phenakite-type Li2SeO4; DFT (r2SCAN); electron DOS mass m_de: 0.73 mₑ; N_c at 300 K: 1.6e+19 cm^-3; gap to the next-higher conduction band: 0.93 eV; valence-band hole effective mass: 8.4 mₑ; m_h* (DOS): 8.4 mₑ; effective density of states at the valence band edge at 300 K: 6.1e+20 cm^-3
cubic RhRuTaSc (No. 216); DFT (r2SCAN); reflectivity at 450 nm: 44 %; reflectivity at 550 nm: 43 %; reflectivity at 633 nm: 48 %; reflectivity at 650 nm: 49 %
rhombohedral Al3IrZr2 (No. 166); DFT (r2SCAN); magnitude of e²qQ/h at the Al site: 5.82 MHz; maximum aluminum nuclear quadrupole resonance (NQR) frequency: 1.73 MHz
trigonal NbTa4Zr (No. 164); DFT (r2SCAN); reflectivity at 450 nm: 42 %; reflectivity at 550 nm: 36 %; reflectivity at 633 nm: 64 %; reflectivity at 650 nm: 69 %